Computed values

According to r²SCAN+U+rVV10 shifted to the HSE06 gap, K3SrMn2Cl9 (P-3m1) has a refractive index at long wavelengths of 1.67, an electronic permittivity of 2.77, a refractive index at 589 nm of 1.69, a birefringence at long wavelengths of 0.009, a birefringence at 589 nm of 0.009 and a Abbe number of 40.

According to r²SCAN+rVV10 shifted to the HSE06 gap, C11H11AgN2O3S (P-1) has a refractive index at long wavelengths of 1.80, an electronic permittivity of 3.24, a refractive index at 589 nm of 1.85, a birefringence at long wavelengths of 0.285, a birefringence at 589 nm of 0.302 and an onset of direct absorption at 1 per μm of 2.64 eV.

According to r²SCAN+rVV10 shifted to the HSE06 gap, C19H14N2 (P-1) has a refractive index at long wavelengths of 1.88, an electronic permittivity of 3.54, a refractive index at 589 nm of 1.96, a birefringence at long wavelengths of 0.546, a birefringence at 589 nm of 0.648 and a Abbe number of 13.

According to r²SCAN shifted to the HSE06 gap, trigonal Np2ONS (P3m1, No. 156) has a refractive index at long wavelengths of 3.46, an electronic permittivity of 11.9, a refractive index at 589 nm of 2.76, a birefringence at long wavelengths of 0.242, a birefringence at 589 nm of 0.717 and an onset of direct absorption at 1 per μm of 1.25 eV.

At the r²SCAN shifted to the HSE06 gap + spin-orbit coupling level, cubic CsRb2Bi (Fm-3m, No. 225) shows a refractive index at long wavelengths of 2.89, an electronic permittivity of 8.36, a refractive index at 589 nm of 3.28, an onset of direct absorption at 1 per μm of 0.72 eV, a theoretical onset above band gap of 0.18 eV and an onset of direct absorption at 10 per μm of 1.55 eV.

Measurements on ZnTe (F-43m) find an electronic permittivity of 7.28 (300 K). Measurements on ZnTe (cubic, point group -43m, F-43m) find a refractive index of 2.93 (single crystal, at 690 nm). According to r²SCAN+rVV10 shifted to the HSE06 gap, rhombohedral zinc telluride (ZnTe) (R-3m, No. 166) has a refractive index at long wavelengths of 2.79, an electronic permittivity of 7.76, a refractive index at 589 nm of 3.07, a birefringence at long wavelengths of 0.093, a birefringence at 589 nm of 0.181 and an onset of direct absorption at 1 per μm of 2.61 eV.

According to r²SCAN+rVV10 shifted to the HSE06 gap, Ce4O4Br3Cl (Amm2) has a refractive index at long wavelengths of 1.95, an electronic permittivity of 3.80, a refractive index at 589 nm of 1.98, a birefringence at long wavelengths of 0.040, a birefringence at 589 nm of 0.043 and a Abbe number of 45.

At the r²SCAN+U shifted to the HSE06 gap level, NaLi2CeBr6 (R3) shows a refractive index at long wavelengths of 1.69, an electronic permittivity of 2.87, a refractive index at 589 nm of 1.71, a birefringence at long wavelengths of 0.007, a birefringence at 589 nm of 0.008 and a Abbe number of 49.

At the r²SCAN+rVV10 shifted to the HSE06 gap level, orthorhombic C19H20O (Cmc2_1, No. 36) shows a refractive index at long wavelengths of 1.76, an electronic permittivity of 3.11, a refractive index at 589 nm of 1.82, a birefringence at long wavelengths of 0.201, a birefringence at 589 nm of 0.250 and a Abbe number of 18.

At the r²SCAN+U+rVV10 shifted to the HSE06 gap level, trigonal K3Mn2SnBr9 (P-3m1, No. 164) shows a refractive index at long wavelengths of 1.94, an electronic permittivity of 3.78, a refractive index at 589 nm of 2.04, a birefringence at long wavelengths of 0.027, a birefringence at 589 nm of 0.030 and a Abbe number of 13.

According to r²SCAN+rVV10 shifted to the HSE06 gap, orthorhombic RbNa(NH2)2 (Pnma, No. 62) has a refractive index at long wavelengths of 1.62, an electronic permittivity of 2.61, a refractive index at 589 nm of 1.64, a birefringence at long wavelengths of 0.010, a birefringence at 589 nm of 0.014 and a Abbe number of 29.

At the r²SCAN shifted to the HSE06 gap + spin-orbit coupling level, cubic Cs2PoI6 (Fm-3m, No. 225) shows a refractive index at long wavelengths of 2.49, an electronic permittivity of 6.21, a refractive index at 589 nm of 3.32, an onset of direct absorption at 1 per μm of 1.63 eV, a theoretical onset above band gap of 0.07 eV and an onset of direct absorption at 10 per μm of 1.91 eV.